First-principles data

zinc-blende CdS in F-43m, interstitial K, with the pure elements as reservoirs by rev-vdW-DF2 with HSE06 band edges (remark: a lower state may be missing; not checked against measurements) → formation energy (EF = Eg/2) -0.22 eV, lowest-formation-energy charge state at midgap 1 e
zinc-blende GaSb, Bi-on-Ga substitution, Δμi = 0 for all elements, relative to the elemental phases by r2SCAN+rVV10 with HSE06 band edges (remark: an unsure finite-size correction; not checked against measurements) → formation energy (EF = Eg/2) 1.93 eV, lowest-formation-energy charge state at midgap 1 e
tausonite (SrTiO3), Bi-on-Sr substitution, Δμi = 0 for all elements, relative to the elemental phases by DFT-HSE06 (remark: not checked against measurements) → formation energy (EF = Eg/2) 4.21 eV, lowest-formation-energy charge state at midgap 1 e, defect formation energy of the +1 charge state for EF at the valence band edge 2.54 eV
zinc-blende GaP, Ar interstitial defect, Δμi = 0 for all elements, relative to the elemental phases by r2SCAN with HSE06 band edges (remark: a lower state may be missing; not checked against measurements) → formation energy (EF = Eg/2) 5.90 eV, lowest-formation-energy charge state at midgap 0.00 e
Ge4Se3S in P-1, Sn on Se's site, an ordered alloy, on the 2i site with 3 Ge neighbours at a mean 2.57 Å, with the pure elements as reservoirs by r2SCAN+rVV10 with HSE06 band edges (remark: not checked against measurements) → formation energy (EF = Eg/2) 2.17 eV, lowest-formation-energy charge state at midgap 0.00 e
MgZnO2 in Pmc21, B on Mg's site, an ordered alloy, with the pure elements as reservoirs by rev-vdW-DF2 with HSE06 band edges (remark: not checked against measurements) → formation energy (EF = Eg/2) 0.33 eV, lowest-formation-energy charge state at midgap 1 e
Al8SbAs7 in F-43m, Te-on-Sb substitution, ordered compound, μi set to the pure elements by rev-vdW-DF2 with HSE06 band edges (remark: not checked against measurements) → formation energy (EF = Eg/2) -0.56 eV, lowest-formation-energy charge state at midgap 1 e
Si2CN4 in Aea2, Nb-on-Si substitution, Δμi = 0 for all elements, relative to the elemental phases by r2SCAN with HSE06 band edges (remark: not converged with the cell's size; not checked against measurements) → formation energy (EF = Eg/2) 2.35 eV, lowest-formation-energy charge state at midgap 0.00 e